- hydroxylated α-Al2O3(0001), with 15.3 bridging OH per nm², surface O atom (bonded to H and 2 Al, and to Ga of the adsorbate; 0.1 Å above the adsorbate-free surface's top heavy atom) beside the adsorbed product of the step O-H* + O-GaMe2* → (O)2GaMe* + CH4 (earlier: GaMe3 binds at O-H and loses Me as CH4), coverage 0.73 per nm²: r2SCAN+rVV10 (remark: the product may have lower forms) length of the O–H bond 0.96 Å, minimum O–Al bond length 1.89 Å, longest O–Al bond length 2.08 Å, interatomic distance of the O-Ga bond (substrate to adsorbate) 1.99 Å